Calculated properties

When an isolated sheet of tungsten ditelluride (uniaxially strained in-plane by +0.8%, normal to a shortest lattice vector) is calculated with CHGNet 0.3.0 (machine-learned potential), the E$_{strained}$ − E$_{unstrained}$ is 0.235 meV per atom and the σ$_{2D}$ (uniaxial, tensile positive) is 0.256 N/m. When BiLi$_{2}$SbS$_{4}$ (Pmma, no. 51) (pressure: 0.5 GPa) is calculated with PET-OMat-S (machine-learned potential), the volume is 21.5 A^3/atom.